Relaxed structures from a DFT study of Te on As's site next to a vacancy of As in AlAs (F-43m)

They can include metastable forms, forms that only their symmetry keeps from distorting, and reference structures, such as a clean host or a free molecule. Many lattices were held, and may come from another functional. Learned potentials proposed many of the starting structures, and made any amorphous part.

A supercell with the defect (108 Al, 106 As and 1 Te atoms), relaxed in r2SCAN:
215
Lattice="0 0 17.0359 0 17.0361 0 -17.0361 0 0" pbc="T T T"
Al -11.349 0.032 0.021
Al 0.001 0.001 0.001
Al -14.177 2.842 0.007
Al -8.533 2.848 0.022
Al -11.357 5.67 0.003
Al -5.708 5.676 0.022
Al -8.536 8.508 0
Al -2.846 14.197 0
Al -5.692 17.034 -0.001
As -15.608 1.419 1.415
As -4.272 1.415 1.419
As -12.772 4.269 1.447
As -1.409 4.25 1.401
As -15.621 7.101 1.42
As -9.932 7.077 1.435
As -4.278 7.096 1.432
As -12.791 9.95 1.413
As -7.092 9.911 1.42
As -1.436 9.941 1.402
As -15.62 12.79 1.409
As -9.945 12.763 1.433
As -4.274 12.779 1.42
As -12.768 15.624 1.419
As -7.118 15.623 1.427
As -1.424 15.619 1.417
As -9.966 1.484 1.485
As -7.133 4.27 1.458
Al -14.181 0.016 2.844
Al -8.53 0.023 2.849
Al -5.689 2.835 2.842
Al -0.002 2.83 2.834
Al -14.22 5.669 2.85
Al -2.825 5.671 2.822
Al -11.465 8.424 2.783
Al -0.027 8.517 2.82
Al -14.221 11.362 2.836
Al -8.445 11.387 2.809
Al -2.844 11.363 2.833
Al -11.353 14.209 2.847
Al -5.687 14.204 2.841
Al -0.002 14.205 2.84
Al -2.849 17.032 2.839
Al -8.545 5.668 2.931
Al -5.683 8.51 2.882
Al -11.344 2.956 2.964
As -4.209 4.221 4.232
As -15.676 9.965 4.228
As -12.791 12.785 4.247
As -12.773 1.445 4.276
As -7.128 1.448 4.274
As -1.408 1.399 4.252
As -15.636 4.253 4.261
As -12.844 7.102 4.288
As -7.075 7.063 4.312
As -1.425 7.095 4.255
As -4.246 9.936 4.262
As -7.09 12.776 4.284
As -1.44 12.793 4.255
As -15.607 15.622 4.256
As -9.942 15.626 4.27
As -4.28 15.626 4.264
As -10.021 4.464 4.484
Te -9.85 9.74 4.457
Al -14.275 8.555 5.643
Al -11.356 0.02 5.693
Al -5.702 0.015 5.684
Al -2.819 2.813 5.68
Al -14.198 2.861 5.687
Al -8.538 2.901 5.695
Al -5.609 5.619 5.654
Al -0.011 5.676 5.683
Al -2.836 8.509 5.689
Al -5.682 11.315 5.687
Al -0.026 11.376 5.679
Al -14.202 14.206 5.686
Al -8.535 14.196 5.689
Al -2.86 14.202 5.683
Al -17.028 17.031 5.684
Al -11.465 11.414 5.773
Al -11.427 6.074 6.052
Al -8.268 7.855 6.343
As -15.614 1.424 7.104
As -9.938 1.444 7.103
As -4.243 1.398 7.099
As -7.019 4.222 7.089
As -1.422 4.247 7.103
As -12.81 4.301 7.113
As -15.635 7.098 7.099
As -4.251 7.091 7.107
As -12.845 9.912 7.096
As -7.075 9.887 7.135
As -1.424 9.942 7.103
As -15.62 12.777 7.096
As -9.93 12.759 7.121
As -4.275 12.765 7.1
As -12.769 15.618 7.101
As -7.112 15.615 7.102
As -1.418 15.608 7.101
Al -11.428 8.145 8.122
Al -8.341 5.929 8.267
Al -14.176 0.021 8.52
Al -8.527 0.012 8.515
Al -5.645 2.816 8.531
Al -0.017 2.819 8.525
Al -11.339 2.912 8.503
Al -2.835 5.67 8.527
Al -0.012 8.514 8.521
Al -14.221 11.348 8.529
Al -8.546 11.265 8.53
Al -2.825 11.375 8.525
Al -17.023 14.206 8.521
Al -11.356 14.195 8.526
Al -5.706 14.174 8.52
Al -2.845 17.011 8.525
Al -14.256 5.648 8.551
Al -5.609 8.543 8.577
As -10.023 9.713 9.731
As -9.86 4.442 9.752
As -7.103 1.427 9.933
As -1.427 1.395 9.945
As -12.748 1.456 9.924
As -12.809 7.085 9.898
As -1.422 7.095 9.949
As -15.637 9.935 9.945
As -7.132 12.736 9.925
As -12.772 12.753 9.928
As -1.41 12.797 9.944
As -15.594 15.623 9.935
As -9.938 15.621 9.938
As -4.287 15.604 9.94
As -15.662 4.231 9.962
As -4.24 4.245 9.953
As -7.018 7.105 9.972
As -4.208 9.967 9.976
Al -11.344 11.234 11.242
Al -11.35 0.023 11.347
Al -8.524 2.94 11.256
Al -11.34 5.691 11.283
Al -14.197 8.511 11.335
Al -8.539 8.501 11.292
Al -8.53 14.175 11.347
Al -5.699 -0.002 11.363
Al -14.192 2.839 11.356
Al -2.834 2.823 11.372
Al -5.646 5.665 11.381
Al -0.017 5.67 11.377
Al -2.82 8.517 11.384
Al -5.689 11.355 11.361
Al -0.002 11.364 11.367
Al -14.177 14.191 11.353
Al -2.85 14.199 11.362
Al -17.025 17.028 11.362
As -9.919 1.478 12.716
As -12.752 4.271 12.741
As -9.94 7.093 12.748
As -7.128 9.921 12.744
As -9.961 12.711 12.712
As -15.607 1.416 12.781
As -4.272 1.413 12.785
As -7.102 4.262 12.77
As -1.43 4.25 12.801
As -15.613 7.094 12.772
As -4.245 7.096 12.798
As -12.773 9.921 12.754
As -1.409 9.943 12.798
As -15.604 12.781 12.777
As -4.273 12.778 12.783
As -12.762 15.623 12.767
As -7.119 15.607 12.774
As -1.422 15.615 12.779
Al -14.184 -0.002 14.199
Al -8.529 0.029 14.168
Al -17.026 2.835 14.205
Al -5.697 2.835 14.2
Al -11.348 2.85 14.172
Al -14.176 5.677 14.177
Al -8.527 5.683 14.183
Al -2.845 5.673 14.222
Al -17.028 8.513 14.202
Al -11.354 8.504 14.177
Al -5.702 8.513 14.181
Al -8.528 11.347 14.173
Al -14.182 11.352 14.181
Al -2.849 11.357 14.201
Al -17.033 14.196 14.196
Al -11.347 14.176 14.164
Al -5.693 14.198 14.2
Al -2.843 17.034 14.199
As -12.76 1.43 15.608
As -7.119 1.423 15.626
As -1.422 1.417 15.619
As -15.592 4.26 15.61
As -9.938 4.259 15.613
As -4.285 4.258 15.63
As -12.77 7.096 15.615
As -7.112 7.096 15.618
As -1.419 7.098 15.626
As -15.607 9.94 15.612
As -9.941 9.929 15.609
As -4.282 9.934 15.607
As -12.77 12.778 15.606
As -7.119 12.769 15.611
As -1.425 12.779 15.614
As -15.614 15.62 15.615
As -9.944 15.63 15.604
As -4.269 15.615 15.618
Al -2.851 2.835 17.034
Al -17.023 5.675 17.027
Al -14.201 8.511 17.028
Al -2.861 8.514 17.032
Al -11.356 11.351 17.023
Al -5.688 11.357 17.03
Al -0.001 11.358 17.028
Al -14.188 14.203 17.029
Al -8.526 14.202 17.031
